Relaxed structures from a DFT study of interstitial Al in AlN (P63mc)

They can include metastable forms and reference structures, such as a clean host or a free molecule. Learned potentials proposed many of the starting structures, and made any amorphous part.

A periodic cell (Al81N80, charge -1), relaxed in HSE06:
161
Lattice="-12.4285 0 0 6.2142 -5.3817 9.9579 -1.5536 13.4542 0" pbc="T T T"
Al -10.894 4.444 0.01
Al -9.321 7.158 0.013
Al -4.628 9.906 0.015
Al -6.162 12.558 0.013
Al -12.408 1.613 0.067
Al -2.902 12.629 0.078
Al -12.932 12.893 1.035
N -7.81 -0.902 1.882
N -4.7 -0.894 1.908
N -9.375 1.783 1.921
N -6.239 1.773 1.888
N -3.106 1.784 1.903
N -10.884 4.503 1.911
N -7.773 4.482 1.898
N -4.66 4.478 1.897
N -1.561 4.507 1.894
N -9.321 7.18 1.91
N -6.209 7.173 1.904
N -3.108 7.18 1.896
N 0.003 7.209 1.889
N -10.89 9.899 1.876
N -7.775 9.872 1.903
N -4.679 9.87 1.92
N -1.56 9.925 1.902
N -1.647 -0.917 2.038
N -0.016 1.877 2.036
Al -6.221 3.566 2.447
Al -7.801 0.884 2.491
Al -4.669 0.894 2.486
Al -9.333 3.599 2.477
Al -3.092 3.577 2.466
Al -0.021 3.652 2.536
Al -10.881 6.294 2.48
Al -7.765 6.28 2.475
Al -4.656 6.272 2.471
Al -1.543 6.293 2.459
Al -9.342 8.99 2.463
Al -6.225 8.967 2.482
Al -3.11 8.981 2.452
Al -0.006 9.004 2.487
Al -10.937 11.697 2.507
Al -7.806 11.674 2.479
Al -4.737 11.661 2.528
Al -1.554 0.895 2.55
N 1.422 -0.795 2.781
Al -10.909 1.11 2.805
Al -1.74 11.608 2.764
N -6.218 3.555 4.333
N -3.102 8.974 4.342
N -9.272 -1.825 4.447
N -6.227 -1.78 4.375
N -3.159 -1.788 4.424
N -7.787 0.896 4.403
N -4.664 0.894 4.395
N -9.327 3.599 4.375
N -3.079 3.572 4.36
N -0.007 3.636 4.443
N -7.751 6.278 4.39
N -4.644 6.262 4.394
N -1.525 6.28 4.352
N 1.554 6.28 4.371
N -9.334 8.971 4.351
N -6.216 8.96 4.398
N -0.009 8.973 4.392
N -1.554 0.901 4.459
N -0.123 -1.861 4.607
N 1.552 1.047 4.639
Al 1.53 -0.881 4.843
Al -4.655 4.422 4.885
Al -7.758 4.458 4.914
Al -9.333 7.19 4.925
Al -3.06 7.194 4.889
Al -7.795 9.88 4.931
Al -4.642 9.876 4.94
Al -7.773 -0.905 5.012
Al -4.693 -0.9 5.003
Al -6.219 1.776 4.973
Al -3.115 1.792 4.997
Al -1.562 4.508 4.991
Al 1.563 4.503 5.003
Al -6.196 7.168 4.957
Al 0.016 7.177 4.981
Al 1.554 9.866 4.991
Al -1.624 -0.888 5.071
Al -9.282 1.843 5.077
Al -0.046 1.858 5.084
Al -1.566 9.816 5.057
N -4.644 4.376 6.75
N -6.238 -3.583 6.808
N -3.055 -3.572 6.813
N -7.757 4.42 6.785
N -9.33 7.195 6.798
N -3.005 7.21 6.754
N 0.014 -3.619 6.934
N 3.101 -3.596 6.878
N -7.757 -0.902 6.911
N -4.675 -0.918 6.905
N 1.55 -0.894 6.854
N -6.209 1.769 6.875
N -3.111 1.778 6.897
N -1.56 4.496 6.894
N 1.578 4.497 6.908
N -6.148 7.137 6.916
N 0.036 7.166 6.885
N -1.58 -0.884 6.954
N -0.026 1.824 6.964
N 3.14 1.806 6.954
Al -4.459 6.161 7.171
Al -7.838 6.21 7.287
Al -6.2 9.059 7.317
Al 0.01 -1.794 7.444
Al 3.09 -1.793 7.449
Al 1.554 0.889 7.445
Al -6.204 3.568 7.429
Al -6.224 -1.828 7.511
Al -3.115 -1.807 7.498
Al -7.75 0.882 7.501
Al -4.662 0.877 7.483
Al -1.564 0.902 7.517
Al -3.1 3.567 7.481
Al 0.01 3.619 7.504
Al 3.128 3.595 7.505
Al -1.52 6.291 7.481
Al 1.597 6.299 7.512
Al -3.102 8.955 7.462
Al 0.02 8.956 7.494
Al 3.103 8.97 7.453
N -4.362 6.104 8.991
Al -5.974 7.003 9.007
N -4.598 -4.449 9.145
N -7.772 6.177 9.103
N 4.619 -4.461 9.319
N -6.191 3.584 9.335
N -1.561 -4.509 9.358
N 1.556 -4.489 9.385
N -6.21 -1.873 9.406
N -3.108 -1.819 9.397
N 0.001 -1.805 9.369
N 3.102 -1.793 9.366
N -4.658 0.872 9.381
N -1.549 0.892 9.407
N 1.558 0.895 9.369
N 4.682 0.88 9.392
N -3.087 3.553 9.381
N 0.024 3.61 9.397
N 3.133 3.59 9.402
N -1.502 6.289 9.377
N 1.638 6.316 9.409
Al -3.127 -3.637 9.945
Al -0.007 -3.609 9.94
Al 3.112 -3.591 9.949
Al -1.553 -0.913 9.95
Al 1.555 -0.902 9.942
Al 3.118 1.786 9.945
Al -4.644 4.509 9.921
Al 4.702 4.52 9.931
Al -3.118 7.144 9.928
Al 4.678 -0.935 9.953
Al -6.2 1.798 9.951
Al 0.014 1.802 9.951
Al -1.545 4.493 9.956

A periodic cell (Al81N80, charge +3), relaxed in HSE06:
161
Lattice="-12.4285 0 0 6.2142 -5.3817 9.9579 -1.5536 13.4542 0" pbc="T T T"
Al -12.429 1.807 0.023
Al -9.329 1.778 0.008
Al -3.108 1.797 0.018
Al -10.881 4.477 0.007
Al -1.562 4.485 0.014
Al -1.538 9.867 0.002
Al -12.436 12.567 0.012
Al -9.325 12.571 0.008
Al -3.093 12.592 0.024
Al -6.075 9.046 1.601
N -7.774 4.364 1.848
N -10.973 9.913 1.849
N -4.547 9.936 1.781
N -10.889 -0.887 1.907
N -7.754 -0.931 1.906
N -4.663 -0.929 1.895
N -1.55 -0.875 1.914
N -9.327 1.761 1.909
N -6.205 1.763 1.892
N -3.114 1.797 1.916
N -0.004 1.807 1.921
N -10.869 4.485 1.912
N -4.677 4.502 1.903
N -1.563 4.49 1.915
N -9.298 7.188 1.905
N -6.309 7.215 1.92
N -3.136 7.185 1.893
N -0.004 7.178 1.899
N -7.776 9.759 1.924
N -1.563 9.87 1.896
Al -7.821 6.085 2.314
Al -9.51 9.018 2.323
Al -10.892 0.897 2.504
Al -7.762 0.88 2.487
Al -4.656 0.881 2.492
Al -1.552 0.912 2.511
Al -9.35 3.535 2.487
Al -6.192 3.54 2.477
Al -3.111 3.591 2.502
Al -0.01 3.592 2.505
Al -10.901 6.264 2.496
Al -4.665 6.284 2.512
Al -1.568 6.277 2.489
Al -3.094 8.972 2.486
Al -0.048 8.967 2.485
Al -10.897 11.695 2.484
Al -7.757 11.651 2.517
Al -4.644 11.682 2.491
Al -1.559 11.666 2.493
Al -7.523 8.211 3.381
N -7.732 6.414 4.266
N -9.186 8.933 4.27
N -9.304 -1.804 4.379
N -6.211 -1.777 4.403
N -3.119 -1.812 4.383
N 0.003 -1.8 4.39
N -7.766 0.903 4.382
N -4.66 0.901 4.391
N -1.552 0.892 4.417
N 1.552 0.9 4.408
N -9.313 3.614 4.388
N -6.212 3.604 4.374
N -3.1 3.588 4.408
N 0.001 3.588 4.417
N -4.645 6.273 4.402
N -1.551 6.276 4.395
N 1.554 6.277 4.396
N -3.12 8.966 4.377
N 0.024 8.967 4.377
N -6.285 8.927 4.504
Al -7.753 4.498 4.942
Al -7.772 -0.875 4.987
Al -4.65 -0.88 4.989
Al -1.554 -0.912 4.979
Al 1.556 -0.903 4.977
Al -9.316 1.795 4.971
Al -6.216 1.795 4.974
Al -3.107 1.789 4.983
Al -0.001 1.79 5.001
Al -4.648 4.472 4.984
Al -1.55 4.483 4.998
Al 1.547 4.477 4.992
Al -9.365 7.152 5.013
Al -3.089 7.179 4.985
Al -0.01 7.179 4.976
Al -4.677 9.853 4.966
Al -1.553 9.866 4.975
Al 1.564 9.873 4.958
Al -6.105 7.132 5.128
Al -7.751 9.987 5.13
N 3.133 -3.602 6.845
N -7.76 4.523 6.826
N -3.118 -3.603 6.866
N 0.004 -3.599 6.869
N -7.767 -0.894 6.882
N -4.666 -0.898 6.884
N -1.557 -0.915 6.883
N 1.562 -0.907 6.874
N -6.219 1.799 6.872
N -3.113 1.788 6.892
N -0.002 1.799 6.937
N 3.112 1.794 6.867
N -4.66 4.49 6.884
N -1.544 4.479 6.934
N 1.556 4.491 6.915
N -9.303 7.191 6.868
N -3.105 7.175 6.881
N 0 7.181 6.868
N -6.225 -3.566 6.956
N -6.207 7.16 6.954
Al -1.571 0.872 7.449
Al -6.222 3.591 7.444
Al 3.139 3.582 7.422
Al 1.555 6.311 7.446
Al -6.22 -1.761 7.517
Al -3.12 -1.811 7.458
Al 0.009 -1.807 7.452
Al 3.116 -1.8 7.466
Al -7.768 0.897 7.467
Al -4.673 0.894 7.465
Al 1.572 0.882 7.453
Al -3.123 3.577 7.453
Al 0.012 3.591 7.478
Al -7.771 6.279 7.506
Al -4.637 6.273 7.502
Al -1.55 6.297 7.462
Al -6.21 8.976 7.505
Al -3.108 8.973 7.467
Al 0.007 8.975 7.458
Al 3.105 8.978 7.513
N -6.231 3.581 9.341
N 3.159 3.574 9.312
N 1.573 6.338 9.328
N -4.671 -4.483 9.388
N -1.556 -4.485 9.369
N 1.563 -4.484 9.359
N 4.662 -4.47 9.39
N -6.22 -1.782 9.398
N -3.131 -1.819 9.357
N 0.012 -1.81 9.353
N 3.109 -1.801 9.368
N -4.673 0.891 9.374
N -1.582 0.858 9.378
N 1.558 0.885 9.368
N 4.654 0.892 9.37
N -3.145 3.579 9.377
N -7.777 6.279 9.387
N -4.659 6.29 9.382
N -1.554 6.287 9.373
N 0.026 3.601 9.546
Al 1.718 4.581 9.825
Al 0.007 -3.602 9.949
Al -1.565 -0.975 9.897
Al -0.016 1.692 9.864
Al -6.228 1.79 9.948
Al -3.133 1.776 9.918
Al 3.114 1.791 9.946
Al -4.718 4.504 9.906
Al -1.643 4.52 9.871
Al 1.561 -0.919 9.954
Al 0.008 7.189 9.953

A periodic cell (Al81N80, charge +2, net moment 1 μB), relaxed in HSE06:
161
Lattice="-12.4285 0 0 6.2142 -5.3817 9.9579 -1.5536 13.4542 0" pbc="T T T"
Al -12.43 1.799 0.02
Al -9.321 1.795 0.006
Al -3.107 1.798 0.009
Al -1.559 4.489 0.004
Al -1.553 9.86 0.005
Al -12.428 12.561 0.018
Al -6.217 12.572 0
Al -3.107 12.561 0.018
N -9.376 7.143 1.808
N -6.155 7.14 1.805
N -7.767 9.937 1.809
N -10.875 -0.896 1.91
N -7.769 -0.883 1.895
N -4.656 -0.885 1.899
N -1.551 -0.898 1.91
N -9.324 1.796 1.901
N -6.21 1.794 1.89
N -3.102 1.793 1.903
N -0.001 1.791 1.911
N -7.767 4.447 1.857
N -10.878 4.478 1.896
N -4.652 4.474 1.885
N -1.554 4.484 1.901
N -3.099 7.174 1.885
N -0.005 7.175 1.887
N -10.905 9.883 1.869
N -4.629 9.881 1.87
N -1.552 9.862 1.9
Al -7.766 6.236 2.219
Al -9.354 8.991 2.228
Al -6.18 8.987 2.226
Al -10.876 0.898 2.491
Al -7.767 0.91 2.479
Al -4.656 0.909 2.484
Al -1.553 0.895 2.493
Al -9.331 3.582 2.476
Al -6.201 3.581 2.468
Al -3.1 3.582 2.485
Al -0.005 3.581 2.486
Al -10.901 6.262 2.465
Al -4.631 6.258 2.459
Al -1.553 6.274 2.476
Al -3.095 8.961 2.476
Al -0.01 8.962 2.477
Al -10.873 11.676 2.478
Al -7.767 11.698 2.47
Al -4.659 11.673 2.479
Al -1.553 11.658 2.487
Al -7.767 8.073 3.779
N -9.301 -1.807 4.377
N -3.124 -1.809 4.38
N 0.002 -1.804 4.384
N -6.216 -1.746 4.379
N -7.769 0.917 4.376
N -4.66 0.916 4.385
N -1.556 0.884 4.394
N 1.56 0.895 4.39
N -9.317 3.614 4.377
N -6.217 3.615 4.373
N -3.098 3.581 4.388
N -0.005 3.574 4.39
N -4.624 6.256 4.375
N -1.552 6.272 4.38
N 1.519 6.256 4.378
N -7.767 6.359 4.418
N -9.253 8.931 4.419
N -6.281 8.93 4.421
N -3.121 8.961 4.377
N 0.017 8.962 4.377
Al -7.78 -0.859 4.975
Al -4.649 -0.864 4.972
Al -1.553 -0.91 4.969
Al 1.558 -0.904 4.963
Al -9.32 1.806 4.964
Al -6.218 1.809 4.964
Al -3.099 1.791 4.975
Al -0.001 1.779 4.973
Al -7.767 4.483 4.969
Al -4.641 4.459 4.974
Al -1.551 4.478 4.974
Al 1.535 4.458 4.975
Al -3.081 7.172 4.972
Al -0.023 7.173 4.973
Al -4.654 9.867 4.972
Al -1.551 9.863 4.967
Al 1.549 9.871 4.973
Al -9.481 7.082 5.143
Al -6.052 7.081 5.141
Al -7.768 10.058 5.143
N -3.12 -3.599 6.862
N 0.003 -3.599 6.862
N 3.123 -3.596 6.863
N -7.764 -0.893 6.872
N -4.666 -0.9 6.866
N -1.556 -0.912 6.869
N 1.563 -0.91 6.857
N -6.219 1.804 6.859
N -3.106 1.792 6.88
N 0.003 1.787 6.879
N 3.114 1.803 6.858
N -7.766 4.505 6.859
N -4.66 4.491 6.876
N -1.551 4.488 6.881
N 1.556 4.49 6.876
N -3.111 7.178 6.866
N 0.008 7.178 6.866
N -6.214 -3.566 6.958
N -9.335 7.167 6.957
N -6.198 7.167 6.956
Al 0.009 -1.802 7.445
Al -4.673 0.897 7.44
Al -1.552 0.882 7.443
Al 1.571 0.885 7.433
Al -3.107 3.587 7.45
Al 0.004 3.582 7.449
Al -1.551 6.293 7.446
Al -6.217 -1.752 7.519
Al -3.114 -1.798 7.454
Al 3.113 -1.794 7.462
Al -7.769 0.905 7.458
Al -6.218 3.589 7.454
Al 3.113 3.587 7.453
Al -7.767 6.265 7.519
Al -4.626 6.267 7.511
Al 1.521 6.266 7.512
Al -6.202 8.978 7.518
Al -3.105 8.972 7.462
Al 0.003 8.971 7.463
Al 3.096 8.979 7.52
N 0.012 -1.802 9.344
N -4.683 0.884 9.331
N 1.58 0.881 9.325
N -1.552 6.31 9.335
N -4.662 -4.483 9.393
N -1.556 -4.476 9.359
N 1.561 -4.48 9.359
N 4.662 -4.484 9.394
N -6.217 -1.788 9.393
N -3.119 -1.803 9.35
N 3.116 -1.801 9.359
N -1.553 0.881 9.36
N 4.662 0.895 9.356
N -6.223 3.587 9.351
N -3.116 3.595 9.364
N 0.011 3.592 9.364
N 3.118 3.587 9.35
N -7.767 6.276 9.395
N -4.654 6.287 9.385
N 1.549 6.285 9.386
Al 0.006 -3.589 9.945
Al -1.551 -0.936 9.901
Al 1.564 -0.906 9.936
Al -6.221 1.79 9.94
Al -3.135 1.775 9.865
Al 0.032 1.771 9.861
Al 3.114 1.789 9.937
Al -4.688 4.495 9.921
Al -1.552 4.522 9.869
Al 1.583 4.493 9.921
Al -4.662 -0.897 9.955
Al -3.101 7.192 9.956

A periodic cell (Al81N80, charge +2, net moment 1 μB), relaxed in HSE06:
161
Lattice="-12.4285 0 0 6.2142 -5.3817 9.9579 -1.5536 13.4542 0" pbc="T T T"
Al -10.864 4.49 -0.001
Al -7.762 4.494 0.009
Al -4.666 4.49 0.006
Al -12.425 7.164 0.001
Al -9.32 7.176 0.011
Al -6.215 7.179 0.014
Al -3.11 7.166 0.002
Al -7.768 9.868 0.008
Al -4.663 9.853 0
Al 0 -0.001 1.295
N -10.942 -0.858 1.936
N -7.782 -0.89 1.896
N -4.646 -0.889 1.897
N -1.484 -0.859 1.937
N 0.001 1.713 1.94
N -9.285 1.814 1.898
N -6.214 1.798 1.896
N -3.141 1.814 1.899
N -10.879 4.458 1.9
N -7.761 4.498 1.909
N -4.666 4.49 1.904
N -1.548 4.456 1.898
N -9.327 7.177 1.913
N -6.211 7.189 1.915
N -3.105 7.155 1.902
N 0.004 7.153 1.9
N -1.551 9.818 1.893
N -10.891 9.878 1.899
N -7.769 9.874 1.91
N -4.643 9.88 1.903
Al -7.741 0.903 2.495
Al -4.687 0.903 2.496
Al -9.301 3.612 2.494
Al -6.213 3.592 2.489
Al -3.126 3.612 2.498
Al 0 3.588 2.495
Al -10.874 6.264 2.49
Al -7.764 6.291 2.495
Al -4.666 6.278 2.492
Al -1.551 6.261 2.488
Al -3.115 8.932 2.489
Al 0.011 8.93 2.489
Al -9.324 8.973 2.489
Al -6.213 8.98 2.492
Al -10.871 11.659 2.484
Al -7.768 11.665 2.487
Al -4.664 11.661 2.487
Al -10.714 0.991 2.664
Al -1.713 0.991 2.665
Al -1.553 11.468 2.66
N -9.338 -1.78 4.373
N -6.214 -1.781 4.386
N -3.091 -1.779 4.375
N -7.77 0.902 4.391
N -4.657 0.902 4.392
N -9.323 3.579 4.388
N -6.21 3.581 4.385
N -3.106 3.582 4.395
N -0.002 3.568 4.385
N -7.767 6.281 4.401
N -4.658 6.275 4.393
N -1.552 6.265 4.384
N 1.55 6.266 4.39
N -9.328 8.976 4.395
N -6.208 8.98 4.397
N -3.098 8.965 4.384
N -0.007 8.963 4.383
N 0 -1.816 4.475
N -1.57 0.907 4.48
N 1.569 0.907 4.479
Al -7.773 -0.89 4.974
Al -4.655 -0.89 4.975
Al -1.564 -0.902 5.038
Al 1.564 -0.903 5.036
Al -9.288 1.812 5.04
Al -6.213 1.794 4.986
Al -3.14 1.814 5.042
Al -0.001 1.808 5.042
Al -7.763 4.474 4.961
Al -4.663 4.48 4.975
Al -1.555 4.48 4.987
Al 1.554 4.473 4.977
Al -9.329 7.172 4.962
Al -6.206 7.176 4.963
Al -3.101 7.167 4.971
Al -0.004 7.165 4.971
Al -1.553 9.823 5.034
Al -7.769 9.877 4.961
Al -4.644 9.874 4.96
Al 1.538 9.873 4.959
N -3.08 -3.571 6.849
N 3.083 -3.571 6.848
N -6.214 -3.574 6.876
N 0.001 -3.595 6.908
N -7.779 -0.892 6.87
N -4.648 -0.891 6.871
N -1.551 -0.893 6.912
N 1.551 -0.895 6.911
N -6.212 1.783 6.884
N -3.111 1.797 6.916
N -0.001 1.795 6.916
N 3.112 1.793 6.913
N -7.767 4.455 6.852
N -4.657 4.47 6.874
N -1.552 4.481 6.886
N 1.55 4.468 6.874
N -9.333 7.169 6.879
N -6.202 7.171 6.88
N -3.097 7.177 6.869
N -0.007 7.177 6.869
Al -6.214 -1.759 7.424
Al -7.767 6.244 7.381
Al -4.631 6.259 7.424
Al 1.524 6.258 7.425
Al -6.183 8.989 7.381
Al 3.077 8.988 7.381
Al -3.103 -1.791 7.478
Al 0 -1.798 7.493
Al 3.105 -1.791 7.476
Al -7.764 0.896 7.483
Al -4.661 0.896 7.485
Al -1.556 0.901 7.5
Al 1.554 0.899 7.496
Al -6.211 3.576 7.463
Al -3.104 3.59 7.487
Al -0.004 3.588 7.49
Al 3.107 3.585 7.476
Al -1.553 6.276 7.467
Al -3.106 8.965 7.471
Al 0.001 8.965 7.471
N 4.604 -4.452 9.281
N -4.603 -4.45 9.281
N -6.213 -1.758 9.336
N -7.767 6.21 9.281
N -4.63 6.258 9.339
N 1.523 6.259 9.339
N -1.55 -4.488 9.37
N 1.55 -4.487 9.37
N -3.102 -1.787 9.376
N -0.001 -1.794 9.385
N 3.103 -1.787 9.374
N -4.656 0.894 9.381
N -1.553 0.902 9.391
N 1.549 0.899 9.387
N 4.661 0.894 9.378
N -6.209 3.575 9.367
N -3.104 3.588 9.384
N -0.002 3.59 9.385
N 3.102 3.581 9.375
N -1.553 6.278 9.371
Al -6.214 -3.547 9.698
Al -6.179 7.155 9.695
Al 3.073 7.154 9.696
Al -3.08 -3.572 9.945
Al 3.081 -3.572 9.946
Al 4.663 4.449 9.941
Al 0 -3.587 9.954
Al 4.652 -0.892 9.956
Al -4.659 4.469 9.953
Al -3.096 7.178 9.95
Al -0.011 7.179 9.951

A periodic cell (Al81N80, charge +1), relaxed in HSE06:
161
Lattice="-12.4285 0 0 6.2142 -5.3817 9.9579 -1.5536 13.4542 0" pbc="T T T"
Al -6.214 1.796 0.007
Al -10.891 4.429 0.014
Al -1.536 4.429 0.016
Al -7.768 4.488 0.005
Al -4.659 4.486 0.005
Al -12.429 7.151 0.012
Al -9.331 7.163 0.007
Al -6.211 7.18 0.005
Al -10.886 9.865 0.003
Al -7.768 9.869 0.006
Al 0.001 0.256 1.366
N -7.78 -0.884 1.898
N -4.649 -0.883 1.9
N -10.945 -0.804 1.938
N -1.479 -0.805 1.938
N -9.302 1.804 1.908
N -6.214 1.801 1.908
N -3.126 1.803 1.911
N -10.892 4.443 1.917
N -1.537 4.444 1.921
N -7.767 4.489 1.907
N -4.659 4.486 1.907
N -9.334 7.174 1.909
N -6.207 7.188 1.908
N -3.096 7.159 1.897
N -0.002 7.158 1.905
N -10.897 9.889 1.906
N -7.769 9.876 1.909
N -4.639 9.89 1.904
N -1.548 9.859 1.89
Al -7.744 0.907 2.5
Al -4.683 0.907 2.501
N 0 1.705 2.472
Al -9.31 3.603 2.503
Al -6.212 3.595 2.493
Al -3.119 3.603 2.51
Al -10.883 6.255 2.484
Al -7.766 6.285 2.473
Al -4.655 6.278 2.48
Al -1.55 6.254 2.495
Al -3.101 8.945 2.471
Al -0.001 8.943 2.48
Al -9.329 8.975 2.477
Al -6.208 8.983 2.48
Al -10.886 11.683 2.473
Al -7.768 11.669 2.484
Al -4.649 11.683 2.472
Al -0.001 3.576 2.584
Al -1.552 11.546 2.616
Al -10.688 0.991 2.792
Al -1.74 0.99 2.793
N -9.337 -1.773 4.362
N -6.214 -1.784 4.387
N -3.093 -1.771 4.36
N -7.762 0.905 4.401
N -4.664 0.904 4.402
N -9.323 3.576 4.406
N -6.208 3.583 4.393
N -3.107 3.578 4.415
N -7.766 6.269 4.367
N -4.648 6.271 4.376
N -1.558 6.271 4.395
N 1.546 6.267 4.379
N -9.328 8.974 4.385
N -6.206 8.977 4.387
N -3.089 8.963 4.362
N -0.016 8.959 4.368
N 0 -1.8 4.46
N -0.003 3.625 4.477
N -1.631 0.887 4.6
N 1.63 0.887 4.599
Al -9.327 7.157 4.927
Al -6.206 7.158 4.927
Al -7.768 9.873 4.949
Al -4.629 9.882 4.916
Al 1.524 9.879 4.919
Al -7.775 -0.892 4.974
Al -4.653 -0.892 4.974
Al -6.212 1.795 4.997
Al -0.001 1.806 4.994
Al -7.762 4.478 4.967
Al -4.662 4.486 4.985
Al -1.563 4.494 5.024
Al 1.561 4.49 5.015
Al -3.105 7.174 4.972
Al -0.003 7.166 4.973
Al -1.553 9.836 5.015
Al -1.57 -0.919 5.069
Al 1.57 -0.92 5.069
Al -9.26 1.818 5.093
Al -3.168 1.819 5.097
N -3.045 -3.553 6.785
N 3.05 -3.555 6.788
N -9.33 7.142 6.817
N -6.202 7.144 6.815
N -6.213 -3.601 6.876
N 0.001 -3.595 6.896
N -7.776 -0.902 6.871
N -4.65 -0.901 6.873
N -1.549 -0.907 6.941
N 1.551 -0.908 6.939
N -6.211 1.778 6.897
N -0.001 1.798 6.911
N -7.762 4.459 6.859
N -4.661 4.476 6.886
N -1.565 4.489 6.918
N 1.563 4.478 6.908
N -3.106 7.18 6.876
N -0.001 7.176 6.877
N -3.132 1.803 6.964
N 3.134 1.799 6.959
Al -6.123 8.958 7.276
Al 3.02 8.956 7.279
Al -6.213 -1.776 7.425
Al -7.764 6.257 7.385
Al -4.651 6.269 7.446
Al -3.105 -1.804 7.483
Al 0.001 -1.807 7.51
Al 3.107 -1.804 7.483
Al -7.755 0.879 7.506
Al -4.67 0.881 7.51
Al -1.552 0.902 7.491
Al 1.552 0.901 7.487
Al -6.213 3.575 7.472
Al -3.115 3.598 7.513
Al -0.001 3.588 7.484
Al 3.118 3.594 7.501
Al -1.555 6.286 7.479
Al 1.545 6.271 7.454
Al -3.105 8.972 7.468
Al 0 8.971 7.468
N -4.477 -4.48 9.109
N 4.48 -4.482 9.113
N -6.214 -1.866 9.335
N -7.765 6.238 9.281
N -1.535 -4.482 9.371
N 1.535 -4.481 9.371
Al -6.212 -3.758 9.403
N -3.103 -1.798 9.381
N 0 -1.795 9.398
N 3.104 -1.799 9.381
N -4.671 0.856 9.402
N -1.553 0.901 9.393
N 1.553 0.897 9.387
N 4.674 0.853 9.397
N -6.213 3.567 9.376
N -3.115 3.588 9.405
N 0.002 3.595 9.388
N 3.114 3.58 9.394
N -4.659 6.272 9.361
N -1.554 6.283 9.38
N 1.552 6.277 9.367
Al -6.215 7.222 9.768
Al 3.111 7.219 9.77
Al -3.085 -3.588 9.935
Al 3.087 -3.589 9.937
Al 4.668 4.479 9.938
Al -3.107 7.184 9.949
Al 3.117 1.773 9.956
Al 1.561 4.485 9.957
Al -0.002 7.184 9.951

A periodic cell (Al81N80, net moment 1 μB), relaxed in HSE06:
161
Lattice="-12.4285 0 0 6.2142 -5.3817 9.9579 -1.5536 13.4542 0" pbc="T T T"
Al -9.329 1.78 0
Al -9.316 7.166 0.012
Al -7.765 9.873 0.003
Al -4.643 9.892 0.016
Al -6.188 12.55 0.005
Al -2.953 12.567 0.014
Al -11.428 -0.132 1.071
N -7.804 -0.896 1.887
N -4.677 -0.902 1.904
N 0.111 1.726 1.906
N -9.322 1.809 1.931
N -6.211 1.775 1.887
N -3.073 1.775 1.892
N -10.87 4.485 1.891
N -7.75 4.494 1.899
N -4.643 4.475 1.893
N -1.532 4.461 1.887
N -9.323 7.183 1.911
N -6.204 7.176 1.904
N -3.099 7.164 1.903
N 0.006 7.191 1.889
N -10.897 9.915 1.88
N -7.773 9.872 1.905
N -4.667 9.863 1.918
N -1.549 9.897 1.895
N -1.584 -0.928 1.968
Al -7.763 0.891 2.497
Al -4.648 0.888 2.478
Al -1.536 0.867 2.518
Al -9.301 3.621 2.474
Al -6.199 3.569 2.452
Al -3.087 3.57 2.468
Al 0.017 3.588 2.486
Al -10.881 6.282 2.475
Al -7.757 6.291 2.479
Al -4.654 6.27 2.48
Al -1.537 6.27 2.465
Al -9.342 8.996 2.469
Al -6.219 8.968 2.488
Al -3.103 8.969 2.47
Al -0.003 8.987 2.486
Al -10.909 11.703 2.545
Al -7.791 11.67 2.481
Al -4.694 11.653 2.509
N 1.501 -0.709 2.724
Al -1.626 11.622 2.658
Al -10.769 1.159 2.921
N -6.2 3.556 4.337
N -6.218 -1.783 4.383
N -3.128 -1.795 4.408
N -7.774 0.901 4.405
N -4.646 0.89 4.383
N -1.527 0.897 4.419
N -9.321 3.592 4.367
N -3.08 3.569 4.362
N 0.001 3.592 4.39
N -7.755 6.278 4.397
N -4.655 6.264 4.398
N -1.535 6.268 4.359
N 1.545 6.265 4.362
N -9.333 8.975 4.358
N -6.218 8.96 4.404
N -3.106 8.962 4.365
N -0.006 8.964 4.388
N -0.079 -1.853 4.529
N -9.272 -1.824 4.455
N 1.576 1.055 4.711
Al 1.543 -0.879 4.864
Al -4.648 4.437 4.913
Al -7.748 4.453 4.903
Al -9.345 7.186 4.912
Al -3.075 7.177 4.92
Al -7.787 9.875 4.946
Al -7.765 -0.9 5.008
Al -4.668 -0.902 4.984
Al -1.585 -0.902 5.035
Al -6.199 1.777 4.971
Al -3.098 1.785 4.981
Al -1.55 4.49 4.973
Al 1.562 4.486 4.987
Al -6.202 7.171 4.973
Al 0.008 7.168 4.975
Al -1.563 9.827 5.031
Al -4.648 9.866 4.959
Al 1.549 9.86 4.991
Al -0.043 1.848 5.105
Al -9.244 1.859 5.119
N -6.236 -3.582 6.841
N -7.758 4.398 6.766
N -4.644 4.407 6.788
N -9.358 7.192 6.783
N -3.046 7.188 6.8
N -3.087 -3.589 6.851
N 0 -3.615 6.917
N 3.091 -3.597 6.878
N -7.765 -0.892 6.901
N -4.66 -0.909 6.887
N -1.568 -0.891 6.925
N 1.548 -0.9 6.856
N -6.2 1.768 6.872
N -3.1 1.777 6.881
N -1.55 4.486 6.878
N 1.569 4.485 6.892
N -6.194 7.141 6.948
N 0.016 7.164 6.877
N -0.03 1.819 6.971
N 3.148 1.807 6.977
Al -7.87 6.189 7.244
Al -4.527 6.191 7.273
Al 0.011 -1.798 7.449
Al 3.089 -1.793 7.443
Al 1.557 0.887 7.446
Al -6.206 3.566 7.43
Al -6.216 9.028 7.391
Al 3.087 8.961 7.429
Al -6.221 -1.793 7.459
Al -3.108 -1.805 7.483
Al -7.743 0.888 7.506
Al -4.651 0.885 7.47
Al -1.563 0.893 7.514
Al -3.094 3.566 7.467
Al 0.007 3.612 7.51
Al 3.124 3.597 7.511
Al -1.532 6.28 7.471
Al 1.572 6.287 7.491
Al -3.108 8.953 7.465
Al 0.004 8.953 7.481
N -7.895 6.092 9.052
N -4.499 6.146 9.118
Al -6.187 6.898 9.169
N 4.627 -4.472 9.312
N -4.669 -4.416 9.269
N -6.205 3.579 9.338
N -1.576 -4.504 9.365
N 1.548 -4.495 9.376
N -6.221 -1.78 9.361
N -3.103 -1.803 9.386
N -0.001 -1.809 9.368
N 3.104 -1.799 9.36
N -4.652 0.89 9.371
N -1.551 0.892 9.402
N 1.551 0.885 9.368
N 4.674 0.891 9.395
N -3.09 3.561 9.371
N 0.012 3.607 9.397
N 3.102 3.566 9.403
N -1.537 6.284 9.371
N 1.599 6.304 9.391
Al -6.266 -3.569 9.862
Al -0.009 -3.609 9.941
Al 3.1 -3.598 9.938
Al 1.553 -0.906 9.941
Al 4.652 -0.901 9.946
Al -4.648 4.474 9.93
Al 4.663 4.476 9.936
Al -3.135 7.15 9.934
Al -4.659 -0.902 9.95
Al -1.543 -0.904 9.952
Al -6.203 1.796 9.952
Al 0.012 1.799 9.953
Al 3.102 1.778 9.953
